DFT results

Sc2S3 (space group P21/m)
functional: r2SCAN+D3(BJ)-ATM
V/N: 21.4 Å³/atom